DFT results

- Mg-Hf-Au compound MgHfAu2 in P4/mmm: DFT (r2SCAN) Vzz at the Hf nucleus 5.56 ×10²¹ V/m²
- novgorodovaite (Ca2(C2O4)Cl2·2H2O), free holes: HSE06 + SOC 900 K Seebeck coefficient when doped to 1e+18 carriers per cubic centimeter 824 μV K⁻¹, 900 K Seebeck coefficient when doped to 1e+19 carriers per cubic centimeter 626 μV K⁻¹, 900 K Seebeck coefficient when doped to 1e+20 carriers per cubic centimeter 427 μV K⁻¹, 900 K Seebeck coefficient when doped to 1e+21 carriers per cubic centimeter 227 μV K⁻¹
- La-Mg-Cu compound LaMg6Cu6 in Immm: DFT (r2SCAN) number of electrons per f.u. not assigned to any atom 0.12
- GePO3F in P21/c: r2SCAN+rVV10 rms displacement of O along the a axis at 298 K 0.115 Å, rms displacement u_rms of O along [010] at T = 298 K 0.127 Å, rms thermal displacement of O atoms parallel to c at 298 K 0.137 Å, rms displacement of F along the a axis at 298 K 0.159 Å, rms displacement u_rms of F along [010] at T = 298 K 0.144 Å, rms thermal displacement of F atoms parallel to c at 298 K 0.133 Å
- Co-Ir compound Co3Ir2 in C2/m: DFT (r2SCAN) Co-projected mean phonon frequency 189 cm-1, Ir-projected mean phonon frequency 126 cm-1
- manganese rhodium iridium oxide (MnRh2IrO8) in Cmmm: r2SCAN+U Vzz at the Ir nucleus -19.8 ×10²¹ V/m², EFG asymmetry (Ir) 0.68, Ir NQCC (absolute value) 390 MHz, position of the highest-frequency peak in the iridium NQR spectrum 210 MHz
- barium zinc niobium oxide (Ba3ZnNb2O9) in P-3m1, free holes: HSE06 + SOC (S²σ/τ)_max at T = 300 K 33 ×10¹⁰ W/(m K² s), (S²σ/τ)_max at T = 600 K 60 ×10¹⁰ W/(m K² s), (S²σ/τ)_max at T = 900 K 70 ×10¹⁰ W/(m K² s)
- magnesium vanadium nitride (Mg2VN3) in Cmc21, antisite vanadium on the Mg sublattice, in the growth that favours it most: r2SCAN with HSE06 band edges (remark: further charges may be stable) defect formation energy E^f for a mid-gap Fermi level 0.38 eV
- tantalum nickel telluride (TaNiTe5) in Cmcm: HSE06 + SOC undoped Seebeck coefficient at 600 K -3 μV K⁻¹, undoped Seebeck coefficient at 900 K -5 μV K⁻¹
- Mn-Ir compound MnIr4 in I4/m: r2SCAN + SOC MAE -0.76 meV per magnetic atom
- Sr2IrPdAl4 in Amm2, 193Ir Mössbauer spectrum: DFT (r2SCAN) electric quadrupole splitting at the iridium nucleus 3.84 mm/s, Vzz at the Ir nucleus 24.8 ×10²¹ V/m², EFG asymmetry (Ir) 0.13
- Y-Pt-Ag compound Y3Pt2Ag in Cmmm: DFT (r2SCAN) Vzz at the Pt nucleus -4.28 ×10²¹ V/m², EFG asymmetry (Pt) 0.55